| compound | space group | system | method | remark | result |
|---|---|---|---|---|---|
| hexagonal HfAuGa | P$\bar{6}$m2 | DFT-r2SCAN optimised crystal structure | HSE06 | - | mean Fermi velocity 5.02 ×10⁵ m/s |
| interstitial H in a TaN(001)/a-HfO$_2$/TaN(001) stack | - | d = 2.1 Å from the electrode's outermost plane, interface 1, 8.0×10¹³ cm^-2 | LAK | one site in one model; another form of the defect shifts it differently; only its sign was checked against measurements | shift of the electron barrier (positive if the effective work function rises) 0.11 eV |